{"formula": "Fr2PoO3", "sg": "P21/c", "xc": "an optimally tuned hybrid (PBE-based, with a spin-orbit correction)", "computed optimally tuned hybrid-functional separation between the lowest direct gap and the fundamental gap [eV]": 0.00}